triclinic SiGe [P1, #1], neutral Si on the Ge site (site 4 of 7), 28-atom host supercell, Si-rich regime by DFT-LDA (remark: doubtful: it includes the strain energy of another functional's geometry) => formation energy E_f 0.05 eV
cubic UNi₄Zn [F4̄3m, #216], Cu-for-Ni substitution, site fraction 1/16 by DFT (r2SCAN) => near-Fermi-level density of states (DOS, window half-width ≈ 0.4 eV) 1.261 states/eV per atom
cubic TiFeIrGa [F4̄3m, #216] by SCAN+rVV10 => calculated maximum gap around the Fermi energy 0.457 eV, calculated electronic gap between occupied and empty levels 0.457 eV
orthorhombic FeCo₄Pt₅ [Pmmm, #47], (110) surface, 4.3 Å thick film by MACE-MPA-0 (machine-learned potential) => surface energy σ 1.76 J/m2
Lu2NbVO8 [C2] by WC (remark: doubtful: it includes the strain energy of another functional's geometry) => enthalpy of mixing ΔH_mix from the C2/c end members LuNbO₄ and LuVO₄ 9.154 meV/atom
hexagonal ZrNiGe [P6₃mc, #186], (101̄0) surface, 7.1 Å thick film by hybrid DFT (HSE06) (remark: doubtful: it includes the strain energy of another functional's geometry) => surface energy σ 2.37 J/m2
tetragonal Li₂CrF₆ [P4₂/mnm, #136], Pd-for-Li substitution, site fraction 1/8 by DFT (r2SCAN) => calculated maximum gap around the Fermi energy 1.183 eV, calculated electronic gap between occupied and empty levels 0.000 eV
tetragonal Hf₄N₅ [I4/m, #87] by HSE12 => near-Fermi-level density of states (DOS, window half-width ≈ 0.4 eV) 0.145 states/eV per atom
tetragonal Sr₂CoPtO₆ [I4/m, #87], (100) surface, 10.5 Å thick film by DFT-LDA => E_vac − EF 5.29 eV
MnAg3S4 [I-42m], (100) surface, 5.6 Å film by DFT-LDA => CBM depth below vacuum 5.25 eV
orthorhombic In₃AlN₂P₂ [Pmm2, #25] by BEEF-vdW => near-Fermi-level density of states (DOS, window half-width ≈ 0.4 eV) 0.088 states/eV per atom
chalcopyrite CuInS2 [I-42d], Lu substituting for In, 1 in 8 by hybrid DFT (HSE06) (remark: doubtful: it includes the strain energy of another functional's geometry) => substitution energy E_sub -2.86 eV
rhombohedral TaTiSi₂ [R3̄m, #166], (112̄0) surface, 5.4 Å thick film by DFT (r2SCAN) => near-Fermi-level density of states (DOS, window half-width ≈ 0.2 eV) 0.809 states/eV per atom
hexagonal Ti₆RuAlC₄ [P6̄m2, #187], neutral Ru on the Ti site (site 1 of 3), 48-atom supercell by DFT (PBEsol) => near-Fermi-level density of states (DOS, window half-width ≈ 0.4 eV) 0.405 states/eV per atom
SrZnF4 [C2/c], K substituting for Sr, 1 in 4 by PBEsol+D3 (remark: doubtful: it includes the strain energy of another functional's geometry) => substitution energy E_sub 6.79 eV
monoclinic MgSnGe₂O₆ [C2/c, #15], (001) surface, 5.4 Å thick film by HISS => calculated min. direct gap 5.174 eV